NbWMo2 [F-43m], (110) surface, 4.5 Å film by r²SCAN => work function 4.37 eV
trigonal Ti₆N₂O [P3̄1m], (101̄0) surface plane, 17.8 Å thick by HSE => work function 2.96 eV
tetragonal SrMg₄ [I4/m], (110) surface plane, 10.2 Å thick by HSE => work function 3.69 eV
Pd₂Zn₅, (100)-cut slab, ≈13-Å-thick layer by HSE => work function 4.30 eV
ScRhAs [P-62m], (10-10) surface, 5.7 Å film by HSE03 => work function 3.62 eV
Se [Cmcm], (110) surface, 8.7 Å film by PBEsol+D3(BJ) (remark: doubtful) => work function 4.77 eV; vs experiment: Se (gray, P3121): work function 5.9 eV (listed as electronic, not thermal, work function)
rhombohedral LaNi₂In [R3̄m], (112̄0) surface plane, 11.1 Å thick by SCAN+rVV10 => work function 3.68 eV
FePd6Zn5 [C2/m], (100) surface, 13.0 Å film by BEEF-vdW => work function 4.89 eV
tetragonal Ca₈Y [I4/mmm], (001) surface plane, 5.4 Å thick by GGA-PBEsol => work function 2.65 eV
Ti3Co2Al3 [P-62m], (10-10) surface, 11.6 Å film by WC => work function 3.66 eV
rhombohedral Sc₃Pt₄In [R3̄m], (101̄0) surface plane, 4.0 Å thick by HSE12s => work function 3.48 eV
tetragonal RuRhNi₂ [I4̄m2], (100) surface plane, 5.4 Å thick by GGA-PBEsol => work function 5.06 eV
PbTe3 [P4/nmm], (100) surface, 6.7 Å film by GGA-PBEsol => work function 4.58 eV
tetragonal RhCo [I4₁/amd], (110) surface plane, 7.7 Å thick by r²SCAN => work function 4.58 eV
monoclinic CrRh₂Te₄ [C2/m], (110) surface plane, 7.5 Å thick by HISS (remark: doubtful: this k-mesh is coarse for a metal) => work function 5.08 eV
FeCo2Ni [R3m], (11-20) surface, 3.7 Å film by HSE (remark: doubtful: the run may have ended in a false, metastable or unconverged electronic or spin state) => work function 4.08 eV
orthorhombic Hf₂MoPtSi₂ [Pmc2₁], (110) surface plane, 10.1 Å thick by r²SCAN => work function 4.68 eV
tetragonal TiV₃ [P4/nmm], (100) surface plane, 7.5 Å thick by r²SCAN => work function 3.50 eV
Sc4TiN5 [I4/mmm], (110) surface, 6.6 Å film by HSEsol (remark: doubtful) => work function 2.39 eV
BaFeSi₃, (100)-cut slab, about 8 Å thick, orientation given in the ordered crystal's axes, with copper in place of the outermost iron by r2SCAN-L => work function 3.19 eV
tetragonal NbMo₄ [I4/m], (101) surface plane, 8.6 Å thick by HISS => work function 3.74 eV
tetragonal OsAl₂ [I4/mmm], (100) surface plane, 9.5 Å thick by GGA-PBEsol => work function 4.45 eV
trigonal Mo₂CrRuN₄ [P3m1], (112̄0) surface plane, 5.6 Å thick by r2SCAN+rVV10 => work function 4.49 eV
tetragonal ZrTiSn [I4/mmm], (100) surface plane, 4.0 Å thick by HSE (remark: doubtful) => work function 3.78 eV
LaAsP [P21/c], (010) surface, 13.4 Å film by HSE (remark: doubtful) => work function 3.42 eV
trigonal LaAg₃Sb₂ [P3̄m1], (101̄0) surface plane, 4.0 Å thick by r²SCAN => work function 3.89 eV
Ti₄Mo₃, (101̄1)-cut slab, t_film ≈ 11 Å, surface ∥ parent {433}_cubic by LDA => work function 2.89 eV
rhombohedral Co₃Pt₃Ni [R3m], (112̄0) surface plane, 6.6 Å thick by r²SCAN => work function 4.79 eV
tetragonal YSc₈ [I4/mmm], (110) surface plane, 6.9 Å thick by HSE => work function 2.83 eV
hexagonal Co₂AgAl [P6̄m2], (112̄0) surface plane, 8.0 Å thick by r2SCAN+rVV10 => work function 4.25 eV
tetragonal SmSF [P4/nmm], (100) surface plane, 3.9 Å thick by GGA-PBEsol => work function 5.82 eV
Cu2Sb-type manganese aluminum germanide [P4/nmm], (100) surface plane, 9.6 Å thick by GGA-PBEsol => work function 4.64 eV